Calculated properties

Within perturbation theory (r2SCAN), sulvanite-type Cu3VTe4 (temperature: 300, bands: hse06, carriers: electrons, doping: 19) is found to have an electronic permittivity, as AMSET was given it of 10.1.